Simulation summary

r²SCAN predicts that Ag₃Au₂ in R3̄m (remark: without LO-TO splitting) has a highest zone-center phonon frequency of 155 cm-1.
PBEsol gives NRuW in P2/m a longitudinal speed of sound in a polycrystal of 6.125 km/s, a transverse speed of sound in a polycrystal of 3.193 km/s and an elastic Debye temperature of 473.2 K.
PBEsol gives Ba₂BiKO₅ in Immm (-3% biaxial strain in the (010) plane) (remark: without LO-TO splitting) a highest zone-center phonon frequency of 652 cm-1.
PBEsol gives SrMgIn4Pd2 in Immm a lowest optical phonon at the zone centre (negative if imaginary) of 66.13 cm⁻¹.
r²SCAN predicts that In₄Sc₃Y in I4/mmm has a density of 6.074 g/cm³, a mean distance to the nearest neighbour of 3.170 Å, a lattice constant a of 6.590 Å, a lattice constant c of 8.599 Å and a mean distance from the Y site to its 12 nearest neighbours of 3.212 Å.
HSE06 predicts that InSb3N2As2 in P3m1 has a formation energy of 0.45 eV/atom.
PBEsol predicts that LuTi2Ga4 in I4/mmm (+1.2% uniaxial strain along [001]) (remark: without LO-TO splitting) has a highest zone-center phonon frequency of 299 cm-1.
HSE06 predicts that O₃SrTi in R3̄ (+3% biaxial strain in the (10-10) plane, other dimensions held) has a calculated band gap of 5.22 eV. In experiments on unstrained O3SrTi (Pm-3m), the band gap is 3.2 eV (bulk).
PBEsol predicts that Bi₄Lu₄Pd₃Pt in P4̄3m has a formation energy of -0.91 eV/atom.
r²SCAN predicts that Sr2HfSe4 in I4/mmm has a volume of 29.5 Å³/atom.
rMS-RPBEl predicts that HfMo₂N₄Nb in P2/m (on the lattice of HfZrMo2N4) has a density of states within about 0.2 eV of the Fermi level of 0.423 states/eV per atom.
r²SCAN+D4 gives C₄CdHgN₄S₄ in I4̄ a mean electronic relative permittivity of 3.424, a long-wavelength refractive index (mean over directions) of 1.850 and a birefringence (extraordinary less ordinary index) of -0.208. Experiment gives it a refractive index of 1.9636 (single crystal, at 656.3 nm, in the basal plane, 293 K).
PBEsol gives AgNi₃ in C2/m (remark: doubtful: it relaxed to a cell whose proportions differ from the given one's by over 8%) a net magnetic moment of 0.43 μB/atom.
mBEEF gives CuInSc in P6₃/mmc a density of states within about 0.2 eV of the Fermi level of 0.677 states/eV per atom.
r²SCAN gives CoLaSi in I4₁md (on the lattice of LaPdSi) a mean distance to the nearest neighbour of 2.707 Å and a mean distance from the Co site to its 3 nearest neighbours of 2.459 Å.
PBEsol predicts that Nb₂O₇Sn₂ in C2/m has a mean electronic relative permittivity of 6.739 and a long-wavelength refractive index (mean over directions) of 2.596.
PET-OMAD-S (machine-learned potential) gives HgMgS₂ in Pmc2₁ a volume of 23.8 Å³/atom.
HSEsol predicts that Au₃CuMn₂ in P4/mmm (remark: doubtful: it relaxed to a cell whose proportions differ from the given one's by over 8%) has a density of states within about 0.4 eV of the Fermi level of 0.278 states/eV per atom and a largest spin moment on one atom of 4.510 μB.
LDA predicts that LiSbTe₂ in P4mm has a calculated band gap of 0.00 eV.
PBEsol predicts that CMo₂N₂Ti in I4mm has a resistivity times mean free path, ρλ (along c) of 51.49 10⁻¹⁶ Ω m².
PBEsol predicts that AgBaInPd in R3m has a density of states within about 0.2 eV of the Fermi level of 0.573 states/eV per atom, a mean Fermi velocity of 5.567 10⁵ m/s, a shear modulus (Hill average) of 20.51 GPa, a Young's modulus (Hill average) of 53.90 GPa, an elastic constant C11 of 103.7 GPa and an elastic constant C12 of 51.70 GPa.
r²SCAN+rVV10 gives BiGa₃SeTe₅ in Cm (remark: doubtful: the gap is so narrow that the bands may be inverted) a mean electron effective mass of 0.36 m_e.
MACE-MPA-0 (machine-learned potential) predicts that Nb₂Pd in I4/mcm (-2.4% biaxial strain in the (001) plane, other dimensions held) has an energy relative to the unstrained cell of 33.13 meV/atom and a mean in-plane stress, positive in tension of -13.41 GPa.
r²SCAN predicts that Al₄PdRu₃ in Pmmm has a phonon-limited resistivity at 300 K of 9.0 μΩ cm.
SOGGA11 predicts that TiMoNiAl in F-43m has a formation energy of -0.23 eV/atom.
r²SCAN+SOC predicts that Cd4Pt2InAl in P-6m2 (on the lattice of Mg4Pt2InAl) has a density of states within about 0.2 eV of the Fermi level of 0.226 states/eV per atom.
HSE06 gives Cs2Li2MgZnS4 in C222 a highest zone-centre vibration of the computed cell of 447.4 cm⁻¹ and an energy of mixing from CsLiMgS2 and CsLiZnS2 in the I-4m2 structure of 2.098 meV/atom.
r²SCAN+rVV10 gives PtSe₆SnTi in P312 a lowest optical phonon at the zone centre (negative if imaginary) of -86.80 cm⁻¹.
r²SCAN+D3(BJ) predicts that S₃Se₂TeTi₃ in R3 (remark: without LO-TO splitting) has a highest zone-center phonon frequency of 362 cm-1.
MGGAC predicts that ClLaLiN in R3m (remark: doubtful) has a mean electron effective mass of 0.81 m_e.
MS0 gives Hf4CO in P2/m a formation energy of -1.23 eV/atom.
PBEsol gives CuNaSe in P6₃/mmc (remark: doubtful: the gap is so narrow that the bands may be inverted) a mean electron effective mass of 0.05 m_e.